formula & system & method & remark & internuclear distance r(Se–Se), attacked atom to leaving atom [Å] & internuclear distance r between the attacked selenium and the chlorine of the attacking molecule [Å] & d(Cl_molecule–H_transferred) [Å] & internuclear distance r from the migrating H to the leaving-group Se [Å] \\
\hline
amorphous GeSe2 & reaction Se-Se + HCl → Se-Cl + H-Se of one molecule with one Se-Se bond, at one 2.35 Å bond picked as typical, with the attacked Se bonded to 1 Se and 1 Ge, and the leaving Se to 1 Se and 1 Ge at an angle of 99° to the bond, with the molecule beside it, before it reacts & r2SCAN+rVV10 & a learned potential made the glass & 2.35 & 5.83 & 1.32 & 6.69 \\